First-principles data

Formula & Symmetry & Case & Functional & Remark & Result \\
\hline
dissociation of gaseous Si$_{3}$Cl$_{8}$⁺ into isomerized SiCl$_{3}$SiClSiCl$_{3}$⁺ and atomic Cl & - & parent molecule: octachlorotrisilane & ωB97M-V//ωB97X-D3(BJ) & not checked against measurements & dissociation energy at 0 K 2.56 eV \\
Ir(111), with a quarter layer of O in fcc hollows (2×2) & - & C atom (in C2H5; bonded to 2 H and C, and to Ir of the surface) of reacted ZnEt2 (split into C2H5Zn (on Ir) and C2H5 (on Ir)), coverage 0.98 per nm² & r2SCAN+rVV10 & other products may be lower & bond distance R(C–H) 1.09 Å; bond distance R(C–C) 1.51 Å; length of the C-Ir bond to the substrate 2.13 Å; vertical position with respect to the top non-H surface atom prior to adsorption 1.0 Å \\
the gas-phase reaction ZnEt2(NMe3) → ZnEt2 + NMe3 & - & - & a collision-limit estimate on r2SCAN-D4//PBE0-D3(BJ) & not checked against measurements; at the collision or kT/h limit & maximum possible log10 k∞ at 200 °C, k∞ in s⁻¹ 13.0 \\
reaction Hf(N(CH3)2)3(NH2)* → Hf(N(CH3)2)2(NH2)* + N(CH3)2* on Hf/N-terminated HfN(100) & - & - & harmonic transition-state theory on r2SCAN+rVV10//rev-vdW-DF2 & the same calculation in rev-vdW-DF2 missed its lab check on barriers & 200 °C forward rate constant, log10(k/s⁻¹) 0.1; 300 °C forward rate constant, log10(k/s⁻¹) 2.4; 400 °C forward rate constant, log10(k/s⁻¹) 4.1 \\
bare W(110) surface & - & reaction Ta(NMe2)5 → Ta(NMe2)4* + NMe2* (Ta(NMe2)5 = pentakis(dimethylamido)tantalum) at a full inhibitor layer of (dimethylamino)trimethylsilane (bound by SiMe3(NMe2) → SiC5H14N* + ½ H2; 2.0 per nm²), supercell area 1.48 nm², p$_{gas}$ = 10 Pa & transition-state theory on r2SCAN+rVV10 & not checked against measurements; a product has no bond to the surface, and might desorb; the inhibitors move aside, over an unknown barrier; with estimated vibrations & log10 of the backward rate constant (s⁻¹) at 250 °C -2.7 \\
Ti2N & P42/mnm & Ru migration by the interstitial mechanism & PBEsol on r2SCAN geometries & not checked against measurements; a lower, disordered structure isn't counted & migration energy along [001] 0.07 eV; activation energy for migration in three dimensions 2.15 eV; dissolution energy of Ru at the rate-limiting saddle point (reference: bulk ruthenium) 4.64 eV \\
hydroxylated monoclinic ZrO$_{2}$(-111) with 4.5 bridging OH nm⁻² & - & reaction O-H* + Mo(NtBu)2(NMe2)2 → O-Mo(NtBu)2(NMe2)* + HNMe2 (Mo(NtBu)2(NMe2)2 = bis(tert-butylimido)bis(dimethylamido)molybdenum), supercell area 1.33 nm², p$_{gas}$ = 10 Pa & transition-state theory on ωB97M-V//r2SCAN+rVV10 & r2SCAN+rVV10 missed its lab check on sticking probabilities; a lower path may exist; includes a rearrangement of the surface & Arrhenius activation energy at 250 °C, relative to the adsorbed state 0.85 eV; log10 of the rate constant from the adsorbed state in s⁻¹ at 250 °C 5.0 \\
α-cristobalite SiO2(101) with 4.9 single silanols per nm² & - & reaction O-SiMe3* + ZrCp(NMe2)3 → O-Zr(C5H5)(NMe2)2* + SiMe3(NMe2) (inhibitor's displacement; following O-H* + SiMe3(NMe2) → O-SiMe3* + HNMe2; the grafted Si is bonded to one O of the surface), 1.63 nm² cell & ωB97M-V//r2SCAN+rVV10 & not checked against measurements & reactant adsorption energy (negative if bound) -1.21 eV; reaction energy with both reactants and products at infinite separation -0.71 eV; best-site reaction energy including product desorption, from separated reactants to separated products (best of the sites found) -0.85 eV; energy change from separated reactants to products still adsorbed on the surface 0.03 eV \\
gaseous TiEt4 & - & - & PBE0-D3(BJ) & - & d_Ti-C (central atom-ligand bond) 2.074 Å; IAO charge on the central Ti 1.41 e; central-atom Ti charge from Bader charge analysis 1.92 e \\
the gas-phase dissociation BO2 → BO + O & - & - & r2SCAN-D4//ωB97X-D3(BJ) & not checked against measurements & ΔE$_{diss}$(0 K) 5.79 eV \\
aqueous acid–base equilibrium [Ge(C$_{2}$H$_{4}$NO$_{2}$)(OH)$_{3}$(H$_{2}$O)] ⇌ H⁺ + [Ge(C$_{2}$H$_{4}$NO$_{2}$)(OH)$_{4}$]⁻ & - & ligand, in any protonation state: glycinate & ωB97M-V/C-PCM//B3LYP-D4 with no outer waters and a literature proton hydration energy & the same calculation in ωB97M-V/SMD missed its lab check & pK_a at 25 °C 4.9 \\
amorphous In-Ga-Zn oxide (In:Ga:Zn = 4:2:3) & - & O atom (bonded to 3 In and 1 Ga; 3.48 Å from the defect) at an O vacancy (charge +2; the missing O was bonded to 3 In; nearest metals In at 2.3 Å, In at 2.4 Å, In at 2.7 Å, Ga at 3.0 Å and Zn at 3.1 Å) & DFT (r2SCAN) & such values missed their lab check; a learned potential made the glass; includes a lasting rearrangement of the glass; the sign means little, as η is near 1 & ¹⁷O NMR quadrupolar coupling parameter C_Q 2.05 MHz; electric-field-gradient (EFG) asymmetry η 0.97 \\
isolated neutral Br–Hg diatomic system & - & lowest-lying state found, measured from the free-atom dissociation limit & scalar-relativistic Hartree-Fock & not checked against measurements & pair potential V(r) at r = 0.8 Å 626.0 eV; pair potential V(r) at r = 0.9 Å 386.2 eV; pair potential V(r) at r = 1 Å 240.6 eV; pair potential V(r) at r = 1.1 Å 152.4 eV; pair potential V(r) at r = 1.2 Å 98.26 eV; pair potential V(r) at r = 1.3 Å 64.19 eV \\
InP & F-43m & under a constant hydrostatic pressure of 8 GPa, in shear on (111) along [11-2], other stresses relaxed, stress and strain counted from the hydrostatic state & RPBE & - & true (Cauchy) shear stress when sheared by 21% 2.76 GPa; true (Cauchy) shear stress when sheared by 24.5% 2.88 GPa; true (Cauchy) shear stress when sheared by 28% 2.93 GPa; true (Cauchy) shear stress when sheared by 31.5% 2.89 GPa; true (Cauchy) shear stress when sheared by 35% 2.72 GPa \\
amorphous InGaZnO4 of low density (5.24 g/cm³) & - & O atom (neighbours Ga at 1.83 Å (which has 4 O), Ga at 1.83 Å (4 O), Zn at 2.03 Å (4 O)), defect-free, quenched sample 4, 1 eV broadening, energy scale calibrated to ZnO's measured peak & LAK with a full core hole on r2SCAN geometries & not checked against measurements; a learned potential made the glass & O K-edge XANES peak cross-section (only peak) 1.26 Mb \\
O vacancy with added H near the amorphous SiO$_{2}$/amorphous InGaZnO$_{4}$ interface (model 2) & - & in the amorphous SiO$_{2}$, 5.7 Å away from interface 2 & HISS & one site in one model; not checked against measurements & binding energy E$_{b}$ referenced to an isolated H atom, positive for a bound state, with the defect charge unchanged at +1 4.26 eV; binding energy E$_{b}$ referenced to an isolated H atom, positive for a bound state, with the defect charge unchanged at 0 2.77 eV; H binding energy with E$_{F}$ at the conduction band edge of a-InGaZnO$_{4}$ (free-atom reference, positive = bound) 3.50 eV \\
amorphous In-Ga-Zn oxide (In:Ga:Zn = 2:1:2) & - & O atom (bonded to 3 Zn; 2.75 Å from the defect) at interstitial H (charge +1; as a hydroxyl; nearest metals In at 2.6 Å, In at 2.7 Å, Zn at 2.7 Å, Zn at 2.8 Å and Zn at 3.0 Å) & HSE06 on r2SCAN geometries & such values missed their lab check; a learned potential made the glass & ¹⁷O NMR quadrupolar coupling parameter C_Q 3.15 MHz \\
wurtzite Al$_{0.75}$Sc$_{0.25}$N doped with O (12.5% of anion sites), charge-compensated by cation vacancies (4.17% of cation sites) & - & zero stress, single Al$_{34}$Sc$_{12}$N$_{42}$O$_{6}$ SQS, homogeneous polarization switching via the nonpolar h-BN-like phase & r2SCAN+rVV10 & this method missed its lab check; real films switch at far lower fields & forward intrinsic coercive field (maximum-slope estimate from the switching path) 19.1 MV/cm; intrinsic coercive field from the maximum slope of the switching path, backward 15.7 MV/cm \\
H adatom on the bare β-Si$_{3}$N$_{4}$(0001) surface & - & adsorbate loading of 0.67 per nm² & r2SCAN+rVV10 & the surface is metastable, as it has a lower form & E$_{def}$(surface) 1.13 eV; interaction energy of adsorbate and substrate frozen in their adsorbed geometries -4.53 eV; nonlocal dispersion contribution to the adsorption energy -0.03 eV; change in vibrational zero-point energy (ZPE) due to adsorption 0.31 eV; highest harmonic wavenumber of the adsorbate 3409 cm-1 \\
the reaction Ni(C2H5)Cl* → NiCl* + C2H5* on Al/Ni-terminated NiAl(110) & - & - & harmonic transition-state theory on r2SCAN+rVV10//rev-vdW-DF2 & the same calculation in rev-vdW-DF2 missed its lab check on barriers & 200 °C forward rate constant, log10(k/s⁻¹) 4.0; 300 °C forward rate constant, log10(k/s⁻¹) 5.4; 400 °C forward rate constant, log10(k/s⁻¹) 6.4; log10 of the reverse reaction rate per site in s⁻¹ at unit coverages and 300 °C 11.1 \\
cubic boron arsenide & - & Si$_{As}$, 1×10²⁰ cm⁻³ of defects in the -1 charge state, neglecting phonon-carrier scattering & PBEsol (partly with r2SCAN force constants) + T-matrix and Boltzmann transport & the same calculation in r2SCAN missed its lab check on dopants that give free carriers & lattice thermal conductivity at 300 K with defect scattering from the mass difference only 252 W m-1 K-1; phonon thermal conductivity at 300 K with defect-induced force-constant changes but no mass difference 813 W m-1 K-1 \\
gas-phase dissociative electron attachment e⁻ + APTES → CH3CH2OSi(OCH2CH3)CH2CH2CH2NH2 + OEt⁻ & - & parent molecule: (3-aminopropyl)triethoxysilane & ωB97M-V//ωB97X-D3(BJ) & not checked against measurements & thermodynamic energy threshold E$_{thr}$ at 0 K 3.63 eV \\
diamond cubic silicon & Fd-3m & Mn$_{i}$-B$_{Si}$ pair, charge 0, spin 2, about Cs symmetry, nucleus: Mn with 1 B at 2.25 Å and 9 Si at 2.41 to 2.81 Å, part of the defect and with the most spin & r2SCAN on HSE06 geometries & not checked against measurements & nuclear quadrupole coupling constant of ⁵⁵Mn -28.9 MHz \\
the reaction HN(CH3)2* → N(CH3)2* + H* on Al/Rh-terminated RhAl(110) & - & - & harmonic transition-state theory on optB88-vdW//rev-vdW-DF2 & the same calculation in rev-vdW-DF2 missed its lab check on barriers & 200 °C forward rate constant, log10(k/s⁻¹) 4.6; 300 °C forward rate constant, log10(k/s⁻¹) 6.1; 400 °C forward rate constant, log10(k/s⁻¹) 7.1; log10 of the reverse reaction rate per site in s⁻¹ at unit coverages and 300 °C 6.3; log₁₀ of the surface reaction probability per collision from the gas phase at 300 °C -1.2 \\